{"formula": "ZrCd", "sg": "P4/nmm", "case": "(110) surface, 6.5 Å film", "xc": "DFT (LDA)", "density of states within about 0.2 eV of the Fermi level [states/eV per atom]": 1.373}
{"formula": "Zr₃C", "case": "(11-20)-oriented film, about 8 Å thick, with Ta for the outermost Zr", "xc": "DFT-HSE06", "density of states within about 0.2 eV of the Fermi level [states/eV per atom]": 0.801}
{"formula": "YHfN2", "sg": "R-3m", "case": "(11-20) surface, 4.9 Å film", "xc": "optB88-vdW", "density of states within about 0.2 eV of the Fermi level [states/eV per atom]": 0.528}
{"formula": "AlCu₈(100) surface", "sg": "I4/mmm, no. 139", "case": "7.6 Å film", "xc": "DFT-HSE06", "remark": "doubtful", "density of states within about 0.2 eV of the Fermi level [states/eV per atom]": 0.232}
{"formula": "Sn₂Pd₃Sc₂(11-20) surface", "sg": "R3m, no. 160", "case": "6.8 Å film", "xc": "DFT (LDA)", "density of states within about 0.2 eV of the Fermi level [states/eV per atom]": 0.605}
{"formula": "SnRhLa(10-10) surface", "sg": "P-62m, no. 189", "case": "12.8 Å film", "xc": "DFT-PBEsol", "density of states within about 0.2 eV of the Fermi level [states/eV per atom]": 0.697}
{"formula": "Sc₂TeS(11-20) surface", "sg": "R3m, no. 160", "case": "7.5 Å film", "xc": "DFT-r2SCAN", "density of states within about 0.2 eV of the Fermi level [states/eV per atom]": 0.769}
{"formula": "Al₂Au₈Y(110) surface", "sg": "C2/m, no. 12", "case": "8.1 Å film", "xc": "DFT-r2SCAN", "density of states within about 0.2 eV of the Fermi level [states/eV per atom]": 0.312}
{"formula": "Hf₆GeAs₂", "sg": "P-62m, no. 189", "xc": "HSE12s", "density of states within about 0.2 eV of the Fermi level [states/eV per atom]": 0.285}
{"formula": "Ti2C", "sg": "P-3m1", "case": "(10-10) surface, 10.5 Å film", "xc": "vdW-DF3-opt2", "density of states within about 0.2 eV of the Fermi level [states/eV per atom]": 1.087}
{"formula": "NbV2C2", "sg": "R-3m", "case": "(11-20) surface, 7.5 Å film", "xc": "HSE03", "density of states within about 0.2 eV of the Fermi level [states/eV per atom]": 0.309, "spin polarisation near the Fermi level [%]": 3.44, "largest spin moment on one atom [μB]": 1.050}
{"formula": "Sn₂RhLa₆(10-10) surface", "sg": "P-62m, no. 189", "case": "7.3 Å film", "xc": "DFT-r2SCAN", "density of states within about 0.2 eV of the Fermi level [states/eV per atom]": 1.071}
{"formula": "TaTi₂(10-11) surface", "sg": "P6/mmm, no. 191", "case": "11.3 Å film", "xc": "DFT-PBEsol", "remark": "doubtful: the cells may differ in a second way, such as a distortion that only some of them made, so their differences needn't come from the stated change", "density of states within about 0.2 eV of the Fermi level [states/eV per atom]": 1.986}
{"formula": "PdPtMg₄Ge₂(11-20) surface", "sg": "P-6m2, no. 187", "case": "6.6 Å film", "xc": "optB88-vdW", "density of states within about 0.2 eV of the Fermi level [states/eV per atom]": 0.420}
{"formula": "TiCuGe(11-20) surface", "sg": "P6₃mc, no. 186", "case": "8.1 Å film", "xc": "DFT-r2SCAN", "density of states within about 0.2 eV of the Fermi level [states/eV per atom]": 0.682}
{"formula": "rhombohedral lanthanum cobalt manganite(11-20) surface", "case": "8.2 Å film", "xc": "DFT-PBEsol", "density of states within about 0.2 eV of the Fermi level [states/eV per atom]": 0.497, "spin polarisation near the Fermi level [%]": -72.84, "largest spin moment on one atom [μB]": 2.620}
{"formula": "Cu₆Ni₅(001) surface", "sg": "C2/m, no. 12", "case": "10.7 Å film", "xc": "DFT-PBEsol", "density of states within about 0.2 eV of the Fermi level [states/eV per atom]": 1.236}
{"formula": "Y2PtAg", "sg": "P4/mmm", "case": "(110) surface, 7.4 Å film", "xc": "DFT-PBEsol", "remark": "doubtful", "density of states within about 0.2 eV of the Fermi level [states/eV per atom]": 0.777}
{"formula": "GaZn₂Y₃(110) surface", "sg": "P4/mmm, no. 123", "case": "7.5 Å film", "xc": "DFT-HSE06", "density of states within about 0.2 eV of the Fermi level [states/eV per atom]": 0.598}
{"formula": "NiIr₂Sc₃(101) surface", "sg": "P4/mmm, no. 123", "case": "6.0 Å film", "xc": "vdW-DF-cx", "density of states within about 0.2 eV of the Fermi level [states/eV per atom]": 0.525}
{"formula": "CoRu₂(11-20) surface", "sg": "P-6m2, no. 187", "case": "5.3 Å film", "xc": "DFT-r2SCAN", "remark": "doubtful", "density of states within about 0.2 eV of the Fermi level [states/eV per atom]": 1.026, "spin polarisation near the Fermi level [%]": -10.00, "largest spin moment on one atom [μB]": 2.150}
{"formula": "RhBa₂(110) surface", "sg": "P4₂/mnm, no. 136", "case": "10.1 Å film", "xc": "DFT-PBEsol", "density of states within about 0.2 eV of the Fermi level [states/eV per atom]": 1.102}
{"formula": "NiCoAs", "sg": "F-43m, no. 216", "xc": "HSE03", "density of states within about 0.2 eV of the Fermi level [states/eV per atom]": 0.453, "mean Fermi velocity [10⁵ m/s]": 4.012}
{"formula": "Ni₂PtMo(100) surface", "sg": "I-4m2, no. 119", "case": "7.3 Å film", "xc": "DFT-PBEsol", "remark": "doubtful: the average over energy may be far from the value at the Fermi level itself, and can even change the other way", "density of states within about 0.2 eV of the Fermi level [states/eV per atom]": 1.010}
{"formula": "Ag₃Pt₂(101) surface", "sg": "I4/mmm, no. 139", "case": "5.5 Å film", "xc": "r2SCAN+SOC", "remark": "doubtful", "density of states within about 0.2 eV of the Fermi level [states/eV per atom]": 0.647}
{"formula": "AlGa₂Pd₄Sc(10-10) surface", "sg": "R-3m, no. 166", "case": "6.3 Å film", "xc": "DFT-r2SCAN", "density of states within about 0.2 eV of the Fermi level [states/eV per atom]": 0.497}
{"formula": "dititanium nitride", "sg": "P-31m, no. 162", "xc": "BEEF-vdW", "density of states within about 0.2 eV of the Fermi level [states/eV per atom]": 0.860}
{"formula": "ZrHf₂N₂(11-20) surface", "sg": "R3m, no. 160", "case": "8.0 Å film", "xc": "vdW-DF-cx", "density of states within about 0.2 eV of the Fermi level [states/eV per atom]": 0.713}
{"formula": "PtLa₂Si₂(010) surface", "sg": "C2/m, no. 12", "case": "6.4 Å film", "xc": "TM", "density of states within about 0.2 eV of the Fermi level [states/eV per atom]": 0.820}
{"formula": "MoNb", "sg": "Fd-3m, no. 227", "xc": "r2SCAN+rVV10", "density of states within about 0.2 eV of the Fermi level [states/eV per atom]": 0.622, "mean Fermi velocity [10⁵ m/s]": 7.882}
{"formula": "MoTa₄", "sg": "I4/mmm, no. 139", "xc": "DFT-r2SCAN", "density of states within about 0.2 eV of the Fermi level [states/eV per atom]": 1.105}
{"formula": "VTa₃Hf₂C₆(100) surface", "sg": "C2/m, no. 12", "case": "14.1 Å film", "xc": "r2SCAN+SOC", "density of states within about 0.2 eV of the Fermi level [states/eV per atom]": 0.358}